AlNi<sub>2</sub>Pt<sub>6</sub> (001) (No. 12), 7.7 Å film by DFT-r2SCAN -> ⟨d<sub>NN</sub>⟩ 2.547 angstrom, film thickness (nucleus to nucleus) 6.462 angstrom, closest atom–atom distance 2.538 angstrom
ZnAgYLa (110) (No. 216), 15.5 Å film by DFT-PBEsol -> DOS within ~0.2 eV of E<sub>F</sub> 1.062 states/eV per atom
InSrBF<sub>6</sub> (No. 1), freestanding sheet, 2 layers by r2SCAN+rVV10 -> calculated direct band gap 2.506 eV
TiNbSi4 (C2/m) by PET-OMAD-S (machine-learned potential) -> heat of formation -0.6 eV atom⁻¹
HfCo4As2 (P42/mnm) by DFT-r2SCAN -> DOS within ~0.4 eV of E<sub>F</sub> 0.619 states/eV per atom, spin polarization near E<sub>F</sub> -49.47 %, maximum site-projected spin moment 1.571 μB
B<sub>5</sub>N<sub>4</sub>As (No. 44) by DFT-r2SCAN -> heat of formation -0.6 eV atom⁻¹
SnNiCuAg (100) (No. 40), 8.7 Å film by HSEsol -> calculated energy gap 0.0 eV
V<sub>2</sub>TaSi<sub>6</sub> (No. 21) by DFT-PBEsol -> DOS within ~0.2 eV of E<sub>F</sub> 0.494 states/eV per atom, Voigt–Reuss–Hill shear modulus 151.8 GPa, isotropic Young's modulus in the Voigt–Reuss–Hill (VRH) scheme 359.2 GPa, polycrystalline Poisson's ratio ν (Hill average) 0.183, polycrystalline longitudinal sound velocity 7.858 km/s, transverse sound velocity v<sub>t</sub> of the polycrystalline aggregate 4.892 km/s
Ta<sub>2</sub>LuLaN<sub>4</sub>O<sub>2</sub> (No. 42) by DFT-HSE06 -> heat of formation -2.0 eV atom⁻¹
MgSO<sub>4</sub> (No. 82), Te substituting for S (Te<sub>S</sub>), 1 in 4 by SCAN -> median energy of optical excitations 12.28 eV
YCuIn (P-62m) by SG4 -> calculated energy gap 0.0 eV
SnGe<sub>7</sub>Se<sub>8</sub> (No. 6), Bi substituting for Ge (Bi<sub>Ge</sub>) (site 5 of 7), 1 in 14 by r2SCAN+rVV10 -> a-axis lattice constant 9.026 angstrom, cell length b 3.844 angstrom, c lattice constant 11.13 angstrom, mean dopant–neighbour distance over the 3 closest atoms 2.815 angstrom, volumetric strain based on volume per atom 0.256 %